Q: What does r²SCAN+rVV10 give for L12 Zr3In (species: O2)?
A: The energy given off on taking up O2 is 11.58 eV per molecule and the mass that the first step takes up as O2 is 2.7 %.